DFT results

bixbyite In2O3 (Ia-3), Zn on In's site next to interstitial H, charge +1, spin 1/2, on the In site with 6 O at a mean 2.19 Å, about C1 symmetry, nucleus: In with 6 O at 2.15 to 2.26 Å, 2.26 Å from the atom with the most spin; DFT-HSE06; quadrupole coupling eQVzz/h of ¹¹⁵In: 171 MHz; field-gradient asymmetry η: 0.30; net spin on the atom (in its Voronoi cell): -0.005 electrons; net s spin on the atom (in its PAW sphere): -0.003 electrons; net p spin on the atom (in its PAW sphere): -0.004 electrons; net d spin on the atom (in its PAW sphere): -0.001 electrons
ZnGaInO4 (P2/m, monoclinic), Zn-site vacancy, Ga and Zn ordered in rows, charge -1, spin 1/2, about Cs symmetry, nucleus: In with 6 O at 2.13 to 2.21 Å, 2.2 Å from the atom with the most spin; r²SCAN on HSE06 geometries (remark: this charge is never the stable one); quadrupole coupling eQVzz/h of ¹¹⁵In: 142 MHz; net spin on the atom (in its Voronoi cell): -0.006 electrons